* LiGeTe2 (space group P-1), (001) surface: r²SCAN ΔE_ads of undissociated CH4 at the r²SCAN level -0.15 eV